[r2SCAN] rearranged form of bare monoclinic HfO2(001), then modified (O replaced by 2 Cl: 5.7 per nm²), recoil ejection of HfCl from the surface, kick along the outward normal to the group HfCl as a whole, which has 2 Hf-O and 3 Hf-Cl bonds to the surface and whose Hf lies 2.26 Å below the highest atom, 1.06 nm² cell at 0 K: mean Bader charge ⟨q_O⟩ of its bonding partners before the recoil = -1.25 e
[r2SCAN] non-crystalline Al2O3 with OH, rearranged, then with added HF at an areal density of 5.4 nm⁻², recoil ejection of AlF2 from the surface, kick along the outward normal to the group AlF2 as a whole, which has 2 Al-O and 1 Al-F bonds to the surface and whose Al lies 1.29 Å below the highest atom, 1.11 nm² cell at 0 K (remark: a learned potential made the glass): mean Bader charge ⟨q_O⟩ of its bonding partners before the recoil = -1.58 e